Calculated properties

[PBEsol+U+V] rhombohedral Ca1 Fe1 Hf1 O24 P6 Sb2 (R3, rhombohedral), element: Fe: average linear-response Hubbard U = 8.19 eV, mean extended Hubbard parameter V for metal–ligand pairs (linear response) = 1.33 eV, fraction of d character at the top of the valence band in PBEsol+U+V = 29 %
[r²SCAN+U] CaY6Mn5O18 (P21): maximum atomic magnetic moment μ_max = 3.34 μB, μ_0M_s = 0.64 T, lowest energy among non-FM spin configurations, referenced to FM = 4 meV per magnetic atom
[HSE06+D3] rhombohedral B1 S1 Se2 W1 (R3m, rhombohedral): E_f = -0.54 eV atom⁻¹
[r2SCAN meta-GGA] monoclinic Nb2 Ni5 Pd1 (P21/m, monoclinic): average volume per atom = 12.7 Å³/atom